Computed values

Formula	Space group	Functional	Electronic contribution to the dielectric constant	Lowest optical phonon frequency at Γ [1/cm]	Frequency of the highest optical mode at the Γ point (LO–TO splitting included) [1/cm]
AgPN$_{2}$	I-42d, No. 122	HSE06 hybrid DFT	5.21	99	1157